First-principles data

We ran DFT (PBEsol) on a neutral vacant I site (next to 2 Ge) in Cs<sub>2</sub>GeI<sub>4</sub> (#139) (35-atom cell, from the pure elements) and found that its E<sub>f</sub> is 2.21 eV.
When neutral antisite Cu on the Ni sublattice in intermetallic Co<sub>2</sub>NiCu<sub>5</sub> (#25) (32-atom cell, from the pure elements) is calculated with DFT (PBEsol), the E<sub>f</sub> is -0.06 eV.
When a neutral vacant O site (next to 1 Hf) in lanthanum hafnium zirconium oxide La<sub>4</sub>HfZrO<sub>10</sub> (#38) (48-atom cell, from the pure elements) is calculated with DFT (PBEsol), the E<sub>f</sub> is 6.49 eV.
When a neutral W vacancy (site 1 of 3) in VW3Se8 (Pmm2) (24-atom cell, from the pure elements) is calculated with DFT (PBEsol) (remark: doubtful: it includes the strain energy of another functional's geometry), the E<sub>f</sub> is 3.52 eV.